Crystal & System & Theory & Remark & Bader atomic charge q(Hf) in the electronic ground state [e] & Bader charge on core-ionised Hf, counting the hole's positive charge [e] \\
\hline
aminated m-HfO$_2$(001) with 3.8 bridging NH$_2$/nm² and 3.8 bridging OH/nm² & surface Hf atom (bonded to 5 O and N, and to F of the adsorbate; 1.2 Å below the adsorbate-free surface's top heavy atom) beside intact adsorbed MoF6, areal coverage of 0.95 per square nanometer & r2SCAN on r2SCAN+rVV10 geometries & the surface is metastable, as it has a lower form; at best metastable, as a reacted form is lower & 2.64 & 2.79 \\